Simulation summary

orthorhombic ordered Cd0.5Zn0.5S (110) in Pmn2_1, 13.7 Å thick film by MACE-MPA-0 (machine-learned potential) -> surface energy 0.30 J/m²
tetragonal AgCa2In8 in P4/mmm by HISS -> density of states within about 0.4 eV of the Fermi level 0.354 states/eV per atom
tetragonal HfMoN in P4/nmm, nitrogen-site selenium (Se_N), 1/8 substitution by DFT-r2SCAN (remark: doubtful) -> substitution energy 4.69 eV
tetragonal AgCuF6K2 in I4/mmm, neutral copper self-interstitial (Cu_i), 30-atom cell, chemical potentials of the pure elements by DFT-r2SCAN -> formation energy 0.87 eV
WMo4S10 in Cm, sheet, 2 layers by rVV10 (remark: doubtful) -> ionization energy 5.60 eV
monoclinic Ge2La2Pd in C2/m by DFT-PBEsol -> density of states within about 0.4 eV of the Fermi level 0.672 states/eV per atom
CdSn4Se5 in I4/mmm, (110) surface, 11.8 Å film by DFT-r2SCAN -> theoretical smallest direct gap 1.007 eV
orthorhombic AgGa2PtSr in Cmme, silver-site gold (Au_Ag), 1/6 substitution by DFT (LDA) (remark: doubtful: it includes the strain energy of another functional's geometry) -> substitution energy -0.67 eV
rhombohedral PdRh2Ru (11-20) in R-3m, 8.0 Å thick film by HSE12 -> density of states within about 0.2 eV of the Fermi level 0.627 states/eV per atom
monoclinic Cd2HgSeTe2 in C2 by DFT-PBEsol -> lattice constant a 7.531 Å, lattice constant b 4.457 Å, lattice constant c 10.09 Å
hexagonal IrRhSi2Zn4 (11-20) in P-6m2, 10.1 Å thick film by DFT (LDA) -> theoretical band gap 0.00 eV
tetragonal ordered Ba0.5Sr0.5RuO3 in I-42m, ruthenium-site niobium (Nb_Ru), 1/6 substitution by r²SCAN+D3(BJ) -> density of states within about 0.4 eV of the Fermi level 0.272 states/eV per atom, spin polarisation near the Fermi level -79.32 %, net spin moment of the cell 9.003 μB, largest spin moment on one atom 1.169 μB